Simulation summary

hydrogenated amorphous silicon carbonitride (SiCN:H) with 21% H (modelled as Si46N32C26H28), reaction Si-C + HCl → Si-Cl + H-C of one molecule with one Si-C bond, at the bond with the lowest transition state found | r2SCAN on r2SCAN+rVV10 geometries (remark: barely checked against measurements; the glass is a bond-switching model; this glass's gap and easiest reactions may be those of defects; probably about 0.2 eV too low, to judge by coupled cluster on molecules; the molecule may have easier ways to react) | activation energy E_a from the lowest-energy pre-reaction state at the bond: 1.02 eV
amorphous InGaZnO4 surface with 6.9 OH groups per square nanometer, reaction O-H* + AlEt3 → O-AlEt2* + C2H6 (first ligand exchange), 1.16 nm² supercell | RPBE//r2SCAN+rVV10 (remark: r2SCAN+rVV10 missed its lab check on barriers; one patch of a glass that a learned potential made) | E(TS) − E(adsorbed reactants): 0.29 eV | relative energy of the TS (separated reactants = 0): -0.04 eV | reverse barrier from the adsorbed products: 2.02 eV